Sb_Se in RbAu3Se2 (P-3m1) (sublattice concentration 1/12) was studied in GGA-PBE (remark: doubtful), where its substitution energy equals 1.51 eV.
Ga_Si in Zr2Si (I4/mcm) (sublattice concentration 1/8) was studied in GGA-PBEsol, where its substitution energy equals 1.00 eV.
As_C (next to 3 Nb and 1 Si) in NbSiC2 (P63mc) (sublattice concentration 1/16) was studied in GGA-PBE (remark: doubtful: it includes the strain energy of another functional's geometry), where its substitution energy equals 1.27 eV.
N substituting for O (site 1 of 2) in Ti3O (P-31c) (1 in 12) was studied in GGA-PBE, where its substitution energy equals 1.72 eV.
Within PET-OMat-S (machine-learned potential), K_Na in rocksalt NaF (Fm-3m) (sublattice concentration 1/16) is found to have a substitution energy of 0.45 eV.
Within SevenNet-0 (machine-learned potential), Al_Si in B20 CoSi (sublattice concentration 1/16) is found to have a substitution energy of -0.19 eV.
Au_Pt (site 2 of 2) in PtPdGeSi (Pm) (sublattice concentration 1/8) was studied in GGA-PBEsol, where its substitution energy equals 1.53 eV.
Within optB88-vdW, Sb substituting for Te (site 4 of 4) in Mo4SSe3Te4 (P3m1) (1 in 12) (remark: doubtful: it includes the strain energy of another functional's geometry) is found to have a substitution energy of 1.02 eV.
Ag substituting for Ir in C15 YIr2 (Fd-3m) (1 in 16) was studied in LDA (remark: doubtful: it includes the strain energy of another functional's geometry), where its substitution energy equals 1.08 eV.
Ni_Mn (next to 2 Mn and 6 Te) in Mn3PdTe4 (C2/m) (sublattice concentration 1/12) was studied in GGA-PBE, where its substitution energy equals 0.13 eV.
Se_I in SbSI (Pnma) (sublattice concentration 1/8) was studied in LDA (remark: doubtful: it includes the strain energy of another functional's geometry), where its substitution energy equals 1.90 eV.
S substituting for Te (site 3 of 3) in BiTe (P-3m1) (1 in 18) was studied in r²SCAN (remark: doubtful: it includes the strain energy of another functional's geometry), where its substitution energy equals -0.01 eV.